Computed values

formula & space group & functional & formation enthalpy [eV atom⁻¹] \\
\hline
Ac$_{2}$Ca$_{3}$Sn$_{4}$ & #14 & DFT (r2SCAN) & -0.89 \\
Hg$_{3}$In$_{3}$Sc$_{2}$ & #47 & DFT (r2SCAN) & -0.35 \\
PbTi2O5 & Pmmn & DFT (r2SCAN) & -2.80 \\
CuNi$_{9}$O$_{10}$ & #2 & r2SCAN+U & -1.17 \\
CoGe$_{2}$Sc$_{2}$ & #12 & DFT (r2SCAN) & -0.76 \\
thulium sesquitelluride & #70 & DFT (r2SCAN) & -1.65 \\
AlFe$_{3}$Si$_{2}$ & #164 & DFT (r2SCAN) & -0.28 \\
Al$_{4}$Mo$_{3}$Si$_{2}$ & #5 & DFT (r2SCAN) & -0.33 \\
Bi$_{4}$SiTe$_{7}$ & #164 & r2SCAN+D4 & -0.17 \\
Cu$_{2}$S$_{2}$SeSn & #9 & r2SCANh & -0.44 \\
dicesium pentasulfide & #19 & r2SCAN+rVV10 & -0.78 \\
La$_{3}$O$_{6}$Rh & #148 & hybrid DFT (HSE06) & -2.86 \\
Pd5ZnP & P4/mmm & DFT (r2SCAN) & -0.51 \\
MnAlSnO5 & Pnnm & r2SCAN+U & -2.26 \\
Sc4CoZn3 & Im-3m & DFT (r2SCAN) & -0.36 \\
Co$_{8}$Hf$_{3}$Sc & #160 & DFT (r2SCAN) & -0.28 \\